Calculated properties

We ran r2SCAN+rVV10 on trigonal LiTlNbCl6 (P-31c) and found that its volume is 27.0 Å³/atom.
When tetragonal CrNi6Ir (I4/mmm) is calculated with DFT-r2SCAN, the unscreened plasma energy of free electrons is 4.47 eV, the least unscreened plasma energy over polarisations is 4.27 eV, the plasmonic quality −ε1/ε2 at 633 nm is 0.41, the sunlight absorbed by an opaque piece is 29 %, the daylight through a 10 nm film is 14 % and the width of hyperbolic range is 0.00 eV.
We ran r2SCAN+U+rVV10 on rhombohedral HgCrBr3 (R-3) and found that its Curie temperature is 32 K, its mean field temperature is 83 K, its Curie Weiss temperature is 83 K and its magnon bandwidth is 27 meV.
We ran DFT-r2SCAN on TbIrSi3 (I4mm) and found that its states at the Fermi level is 0.25 per eV per atom.
We ran DFT-HSE06 on orthorhombic Ca3In2O6 (Pmc21) and found that its calculated band gap is 3.81 eV.
When monoclinic K2Pb3Cl8 (C2/m) is calculated with r2SCAN shifted to the HSE06 gap + spin-orbit coupling, the refractive index at 589 nm (nearly perpendicular to the bc plane) is 1.88, the refractive index at 589 nm (at 9° from c) is 1.90 and the refractive index at 589 nm (along b) is 1.91.
We ran r2SCAN+rVV10 on Tl2Ag2PuSe4 (C2/m) and found that its elastic constant (C44) is 15.4 GPa, its elastic constant (C55) is 16.2 GPa, its elastic constant (C66) is 16.2 GPa, its elastic constant (C15) is 0.3 GPa, its elastic constant (C25) is 2.4 GPa and its elastic constant (C35) is -0.1 GPa.
When triclinic Li2ZnW2O8 (P-1) is calculated with DFT-r2SCAN, the quadrupole coupling size (Zn) is 10.3 MHz, the highest NQR line (Zn) is 2.88 MHz, the field gradient Vzz (W) is 25.3 ×10²¹ V/m² and the field gradient's asymmetry (W) is 0.49.